compound, space group, case, method, remark, result, expt.
rhombohedral BaC₂CaO₆, #166, -, PBEsol+D3(BJ), -, hole eff. mass (directional harmonic avg.) 2.117 m₀, -
Mg2Cd3O5, Imm2, -, PBEsol, -, hole eff. mass (directional harmonic avg.) 1.500 m₀, -
BaSrTi2O6, P4/mmm, -, LDA, doubtful, hole eff. mass (directional harmonic avg.) 1.111 m₀, -
trigonal Mo₂S₃Se, #156, (0001)-plane biaxial strain: -0.8%, GFN1-xTB (tight binding), doubtful: it relaxed to a cell whose proportions differ from the given one's by over 8%, hole eff. mass (directional harmonic avg.) 1.235 m₀; E(ε) − E(0) 1.338 meV per atom; mean in-plane stress (negative in compression) -1.474 GPa, -
monoclinic AlGa₄InN₆, #8, shear strain of +2.25% between the [100] and [010] directions, PBE, -, hole eff. mass (directional harmonic avg.) 0.440 m₀; E(ε) − E(0) 1.837 meV per atom; shear stress σ_s 2.150 GPa, -
AgI₂In, -, "2D sheet, -1.6% uniaxial strain along the shortest lattice vector", LAK, doubtful, hole eff. mass (directional harmonic avg.) 0.855 m₀, -
CaCO3, Pnma, +2% biaxial strain in the (010) plane, PBE+D3(BJ), -, hole eff. mass (directional harmonic avg.) 2.969 m₀, -
GeTaVS6, -, sheet, LDA, doubtful: the gap is so narrow that the bands may be inverted, hole eff. mass (directional harmonic avg.) 0.908 m₀, -
monoclinic HfS₂Se₂Sn, #5, -, PW91, -, hole eff. mass (directional harmonic avg.) 0.823 m₀, -
tetragonal Al₃As₂Sb, #119, -, PBE+D3(BJ), -, hole eff. mass (directional harmonic avg.) 0.215 m₀; G_Hill 35.74 GPa; Young's modulus E in the Hill approximation 90.82 GPa; elastic modulus C11 121.5 GPa; elastic modulus C12 27.26 GPa, -
orthorhombic Mn₂SeTe, #21, -, PBEsol, -, hole eff. mass (directional harmonic avg.) 1.350 m₀; G_Hill 10.25 GPa; Young's modulus E in the Hill approximation 28.63 GPa; largest on-site spin moment 3.861 Bohr magnetons; Hill-averaged Poisson ratio 0.396; polycrystalline longitudinal sound velocity 3.413 km s⁻¹, -
trigonal Ga₃InS₂Se₂, #156, "ε_[11-20] = -1%, uniaxial", PBE+D3(BJ), -, hole eff. mass (directional harmonic avg.) 0.314 m₀; E(ε) − E(0) 0.675 meV per atom; longitudinal stress in uniaxial tension (+) or compression (−) -0.835 GPa, -
rhombohedral Al₂GaInO₆, #146, "ε_[11-20] = -1.6%, uniaxial", PBEsol, doubtful, hole eff. mass (directional harmonic avg.) 1.619 m₀, -
orthorhombic HfO₄Sn, #65, -, PBEsol, -, hole eff. mass (directional harmonic avg.) 1.681 m₀, -
cubic copper(I) selenide, #224, -, PBE, doubtful, hole eff. mass (directional harmonic avg.) 0.704 m₀, Cu2Se (phase not stated): hole mass 0.5 m_e (300 K)
rhombohedral AlGaO₃, #155, -, revPBE, doubtful, hole eff. mass (directional harmonic avg.) 1.587 m₀, -
rhombohedral AlGa₂InO₆, #146, (0001)-plane biaxial strain: +1.2%, revTPSS, doubtful, hole eff. mass (directional harmonic avg.) 1.653 m₀, -
rhombohedral Al₂In₅N₇, #166, -, RPBE, doubtful, hole eff. mass (directional harmonic avg.) 0.758 m₀, -
orthorhombic HfO₈Ti₃, #65, "(010) plane strained biaxially by +4.5%, remaining dimensions unchanged", PBE, -, hole eff. mass (directional harmonic avg.) 2.804 m₀; E(ε) − E(0) 73.07 meV per atom; mean in-plane stress (negative in compression) 21.18 GPa, -
orthorhombic BiKO₆Sn₂, #38, "ε_[010] = +1%, uniaxial", LDA, -, hole eff. mass (directional harmonic avg.) 1.614 m₀, -
Li2MgNb2O7, I4/mmm, -, LDA, -, hole eff. mass (directional harmonic avg.) 1.843 m₀, -
YGaAl2N4, P-42m, -, LDA, -, hole eff. mass (directional harmonic avg.) 1.592 m₀, -
monoclinic N₂OSiTi, #9, -, PBEsol, doubtful, hole eff. mass (directional harmonic avg.) 1.919 m₀, -
trigonal As₂Mg₄O₉, #147, at 4 GPa, r²SCAN, doubtful, hole eff. mass (directional harmonic avg.) 2.389 m₀, -
rhombohedral CdMgS₂, #166, "-2.4% [11-20] uniaxial strain, lateral dimensions fixed", PBE, -, hole eff. mass (directional harmonic avg.) 0.740 m₀; E(ε) − E(0) 5.100 meV per atom; longitudinal stress in uniaxial tension (+) or compression (−) -3.355 GPa, -
monoclinic Bi₂O₆SnZn, #8, -, PBE, doubtful, hole eff. mass (directional harmonic avg.) 1.148 m₀, -
ScBiAl2O6, R3, -, r2SCAN+rVV10, -, hole eff. mass (directional harmonic avg.) 1.506 m₀, -
hexagonal MoS₄W, #187, "ε_[11-20] = +2%, uniaxial", GFN1-xTB (tight binding), doubtful: it relaxed to a cell whose proportions differ from the given one's by over 8%, hole eff. mass (directional harmonic avg.) 0.698 m₀; E(ε) − E(0) 3.390 meV per atom; longitudinal stress in uniaxial tension (+) or compression (−) 3.074 GPa, -
rhombohedral Ge₃N₈Si₃, #146, -, PBE, doubtful, hole eff. mass (directional harmonic avg.) 1.473 m₀, -
α-vanadium pentoxide, -, -, r²SCAN, -, hole eff. mass (directional harmonic avg.) 2.581 m₀, -
w-BN, P63mc, -, GLLB-SC, -, hole eff. mass (directional harmonic avg.) 1.011 m₀, -
tetragonal silver indium molybdate, #82, at 20 GPa, PBE, doubtful, hole eff. mass (directional harmonic avg.) 8.001 m₀, -